{"formula": "wurtzite GaN", "sg": "P63mc", "case": "Mn on Ga's site next to a vacancy of Ga, charge -2, spin 3/2, about Cs symmetry, nucleus: Ga with 4 N at 1.94 to 1.95 Å, 3.2 Å from the atom with the most spin, mean of 2 alike, the lower in isotropic coupling's size of 2 such", "xc": "DD-PBE0 on HSE06 geometries", "remark": "may be spin-contaminated; the isotropic part lacks core polarization", "⁶⁹Ga isotropic hyperfine coupling [MHz]": 14.2, "anisotropic part (A∥ − a_iso)/2 of the ⁶⁹Ga hyperfine interaction [MHz]": 0.96}